We ran HSE06 on tetragonal CuAg2Al [I4/mmm] (remark: doubtful: it relaxed to a cell whose proportions differ from the given one's by over 8%) and found that its elastic Debye temperature is 243.2 K.